First-principles data

Crystal  Symmetry  Case  Theory  Remark  Result  experiment
ZnVO3  Pnma  -  HSEsol  -  highest spin moment of any atom 0.864 μB  -
kyanite (Al2SiO5)  P-1  Mn substituting for Al (site 4 of 4), 1 in 8  r2SCAN+rVV10  doubtful  computed largest energy gap near the Fermi level 1.429 eV  undoped Al2SiO5 (kyanite, P-1): band gap 9.4 eV (300 K, normal-incidence specular reflectance)
Ag3ZnIn3  P63/mmc  -  DFT-PBEsol  -  electronic DOS in a window of about ±0.4 eV centered on the Fermi energy 0.345 states/eV per atom  -
WPt3  P6_3/mmc  Ta replacing W, substituted fraction x = 1/6  r2SCAN+SOC  -  electronic DOS in a window of about ±0.4 eV centered on the Fermi energy 0.529 states/eV per atom  -
K2TeI2Br2  Fmmm  -  TM  -  harmonic average of the effective mass of holes over crystal directions 1.677 mₑ; excess enthalpy over a mechanical mixture of I4/mmm K2TeI4 and I4/mmm K2TeBr4 -8.645 meV per atom  -
(110) Co4CuGa5 surface  P4/mmm  slab thickness = 4.0 Å  DFT-PBEsol  -  surface energy 1.67 J/m²  -
(010) Ti2Pd3 surface  Cmcm  slab thickness = 9.4 Å  DFT-PBEsol  -  mean nearest-neighbor separation 2.586 Å; film thickness (nucleus to nucleus) 7.054 Å; smallest interatomic separation 2.556 Å  -
In2GaP3  P2_1  -  mBEEF  -  computed largest energy gap near the Fermi level 1.362 eV; computed energy of the lowest unoccupied state relative to the highest occupied state 1.362 eV  -
(100) bismuth indate surface  Pna2_1  slab thickness = 8.9 Å  DFT-r2SCAN  -  surface energy 0.92 J/m²  -
Cd5Zn3S6Te2  R3m  neutral Te vacancy (site 1 of 2), relative to the pure elements, supercell of 48 atoms  MACE-MPA-0 (machine-learned potential)  -  energy of formation 0.37 eV  -
ScHf3Ir12  P4/mmm  neutral H interstitial, relative to the pure elements, supercell of 32 atoms  vdW-DF-cx  doubtful: it includes the strain energy of another functional's geometry  energy of formation -0.24 eV  -
CaF2-type nickel disilicide  -  Re replacing Ni, substituted fraction x = 1/8  DFT-r2SCAN  -  ΔE_sub 1.17 eV  -
Nb5B2As  Fmmm  neutral B vacancy, relative to the pure elements, supercell of 32 atoms  PET-OMAD-S (machine-learned potential)  -  energy of formation 2.95 eV  -
Zr3Fe  Cmcm  Ru replacing Fe, substituted fraction x = 1/6  DFT-PBEsol  -  electronic DOS in a window of about ±0.4 eV centered on the Fermi energy 1.221 states/eV per atom  -
Ta5Nb2MoC8  C2/m  -  DFT-r2SCAN  -  electronic DOS in a window of about ±0.4 eV centered on the Fermi energy 0.319 states/eV per atom  -
Sr2CaP2O8  R-3m  -  DFT-PBEsol  -  bulk modulus B_0 100 GPa  -